- barium lithium orthosilicate [I-42m, no. 121]: DFT-PBEsol lowest optical phonon at the zone centre (negative if imaginary) 135.2 cm⁻¹, mean electronic relative permittivity 3.235, long-wavelength refractive index (mean over directions) 1.798, birefringence (extraordinary less ordinary index) 0.023